charge-compensated K-doped tetragonal HfO2 (P42/nmc) with K on 6.25% of cation sites and vacancies on 4.69% of O sites, stress-free, one quasi-random Hf30K2O61 cell
functional: r2SCAN+rVV10
remark: the tetragonal cell is distorted, and is tetragonal only on average; the cell is held, and may deform if free
effective frequency of the polar phonons: 221 cm⁻¹

Ca/Nb co-doped tetragonal HfO2 (P42/nmc) with 6.25% Ca and 12.5% Nb on the cation sites, stress-free, one quasi-random Hf26Nb4Ca2O64 cell
functional: r2SCAN+rVV10
remark: the tetragonal cell is distorted, and is tetragonal only on average; the cell is held, and may deform if free
effective frequency of the polar phonons: 201 cm⁻¹

Mg/Nb co-doped tetragonal HfO2 (P42/nmc) with 3.12% Mg and 6.25% Nb on the cation sites, stress-free, one quasi-random Hf29Nb2MgO64 cell
functional: r2SCAN+rVV10
remark: the cell is held, and may deform if free
effective frequency of the polar phonons: 159 cm⁻¹

Sc/P co-doped tetragonal HfO2 (P42/nmc) with 6.25% Sc and 6.25% P on the cation sites, stress-free, one quasi-random Hf28Sc2P2O64 cell
functional: r2SCAN+rVV10
remark: the tetragonal cell is distorted, and is tetragonal only on average; the cell is held, and may deform if free
effective frequency of the polar phonons: 213 cm⁻¹